Computed values

| crystal | system | functional | remark | result |
|---|---|---|---|---|
| clean W(110) | surface W atom (bonded to H and 10 W; level with the adsorbate-free surface's top heavy atom) beside intact adsorbed Ta(NMe2)5, coverage 0.88 per nm² | PBEsol ΔSCF on r2SCAN+rVV10 geometries | its lab check passed, but had no case like this; partly dissociated, with a bond stretched by over 18%; at best metastable, as a reacted form is lower | W 4f7/2 binding energy (referenced to the Fermi level, calibrated to one measured line) 31.14 eV; W 4f7/2 binding energy shift relative to the substrate peak -0.25 eV |
| α-cristobalite SiO2(101) with 4.9 single silanols per nm² | W atom (in C10H24N3O3W; bonded to 3 N, and to O of the surface) of the adsorbed product of the step O-W(NtBu)2(NMe2)* + O3 → O-W(NtBu)2(NMeCH2-OOOH)* (earlier: W(NtBu)2(NMe2)2 binds at O-H and loses NMe2 as HNMe2), coverage 0.61 per nm² | r2SCAN ΔSCF on r2SCAN+rVV10 geometries | its lab check passed, but had no case like this; its calibration, in a metal, may not carry over; the product may have lower forms; less sure for a transition metal in a compound | W 4f7/2 binding energy (referenced to the vacuum level of the adsorbate-free surface, calibrated to one measured line) 39.32 eV |
| W(001)/o-Hf0.5Zr0.5O2/W(001) capacitor | W atom (bonded to 1 H at 1.79 Å, 1 O at 2.27 Å and 7 W at 2.64 to 3.28 Å; bonded to the added H; in the electrode's outer plane that the polarization points towards) at interstitial H (1.4 Å outside the electrode's outer plane that the polarization points towards) in a stack | PBEsol ΔSCF on r2SCAN geometries | atoms' shifts narrowly missed their lab check; one small model of the interface | W 4f7/2 BE (vs. E_F, calibrated to one measured line) 30.87 eV; W 4f binding energy shift with respect to the average peak position within the electrode without the defect -0.17 eV; tungsten 4f chemical shift excluding final-state screening, referred to the average photoemission line inside the electrode when the defect is not present -0.02 eV; final-state shift ΔE_final(W 4f) from the defect-free electrode-interior average -0.15 eV |
| clean (100) facet of the cubic polymorph of TaN (distorted structure) | W atom (bonded to 6 F, and to N and Ta of the surface) of intact adsorbed WF6, coverage 0.65 per nm² | RPBE ΔSCF on r2SCAN+rVV10 geometries | its lab check passed, but had no case like this; the thin slab distorts; the surface is metastable, as it has a lower form; a lower magnetic state wasn't used; the slab is probably too thin, so it may be 0.4 eV off; its calibration, in a metal, may not carry over; a bond of the surface opens; less sure for a transition metal in a compound | W 4f7/2 binding energy (referenced to the Fermi level, calibrated to one measured line) 33.38 eV |